{"formula": "BiCuPtS3 (010)", "sg": "P2_12_12_1", "case": "terminated by BiCuPtS3 over BiCuPtS3, from the bulk band edges", "xc": "r²SCAN", "EA [eV]": 4.56}
{"formula": "LuSe2Tl (01-12)", "sg": "R-3m", "case": "terminated by Se over TlLu, from the bulk band edges", "xc": "HSE", "EA [eV]": 3.80}
{"formula": "Se3Sn2Sr (001)", "sg": "Immm", "case": "terminated by half a layer of SrSe over SnSe, from the bulk band edges", "xc": "r2SCAN+rVV10", "EA [eV]": 2.22}
{"formula": "CrO4Sn (001)", "sg": "P2_1/c", "case": "terminated by O over O and CrSn, from the bulk band edges", "xc": "r²SCAN", "EA [eV]": 5.90}
{"formula": "OSn (010)", "sg": "Pca2_1", "case": "terminated by Sn over O, from the bulk band edges", "experimental value": "OSn (P4/nmm): electron affinity 3.8 eV (printed film about 4 nm thick, UPS)", "xc": "r2SCAN+rVV10", "EA [eV]": 3.14}
{"formula": "chalcopyrite BeN2Si (110)", "sg": "I-42d", "case": "terminated by BeN2Si over BeN2Si, from the bulk band edges", "xc": "r²SCAN", "EA [eV]": 2.93}
{"formula": "Ag2CdGeS4", "sg": "I-42m", "case": "(103) surface, ending in Ag over S, from the bulk band edges", "xc": "HSE", "EA [eV]": 4.55}
{"formula": "O8Sr3Ta2 (11-1)", "sg": "C2/c", "case": "terminated by Sr (out of SrO) over O (out of SrO) and O, from the bulk band edges", "xc": "r²SCAN", "EA [eV]": 0.47}
{"formula": "6H-BaO3Ti (10-12)", "case": "terminated by 2 O over Ba3O3 (out of Ba4O4), Ti and O, from the bulk band edges", "experimental value": "BaO3Ti (phase not stated): electron affinity 3.82 eV (conduction band minimum relative to vacuum)", "xc": "HSE", "EA [eV]": 2.43}
{"formula": "C16H10AgClN2O4", "sg": "Pc", "case": "(10-2) surface, ending in H over H and C, from the bulk band edges", "xc": "HSE", "EA [eV]": 3.33}
{"formula": "BiO7Y3 (001)", "sg": "P-1", "case": "terminated by half a layer of Bi over O, from the bulk band edges", "xc": "r²SCAN", "EA [eV]": 3.61}
{"formula": "Al2F2O4Si (100)", "sg": "Pnma", "case": "terminated by half a layer of O2F4 over 2 Al, from the bulk band edges", "xc": "HSE", "EA [eV]": 3.24}
{"formula": "Ca3Fe3N5 (100)", "sg": "P-1", "case": "terminated by N over Ca, from the bulk band edges", "xc": "HSE", "EA [eV]": 1.45}
{"formula": "monoclinic AgCNS (10-1)", "case": "terminated by S over C, from the bulk band edges", "xc": "r²SCAN", "EA [eV]": 3.24}
{"formula": "EuO6RhSr3 (02-21)", "sg": "R-3c", "case": "terminated by O (out of SrEuO2) over O, Sr2Rh, O, O and SrEuO2, from the bulk band edges", "xc": "HSE", "EA [eV]": 3.00}
{"formula": "MoO3 (100)", "sg": "Pna2_1", "case": "terminated by O over half a layer of O and Mo, from the bulk band edges", "experimental value": "MoO3 (Pnma): electron affinity 6.4 eV", "xc": "r²SCAN", "EA [eV]": 6.37}